## Σ5 (310)[001] symmetric tilt grain boundary in β-Sn
r2SCAN results
remark: r2SCAN puts another bulk phase lower; a lower structure may exist; may depend on the cell's size; the boundary is a wide layer
closest Sn-Sn contact distance: 2.93 angstrom